formula, case, method, Y-Cl distance (center to ligand) [Å], Y-N distance [Å], Cl-Y-Cl angle [degrees], Cl-Y-N angle [degrees]
gaseous YCl2(NEt2), name: dichloro(diethylamido)yttrium, ωB97X-D3(BJ), 2.477, 2.107, 126, 117